Compound & Symmetry & Method & Remark & Result \\
\hline
AlGaB$_{2}$N$_{4}$ & P$\bar{4}$2m, No. 111 & LDA & doubtful & hole mass (harmonic mean over directions) 0.672 m_e \\
AuInS2 & P3m1 & PBE & - & density of states within about 0.2 eV of the Fermi level 0.194 states/eV per atom; mean Fermi velocity 3.822 10⁵ m/s \\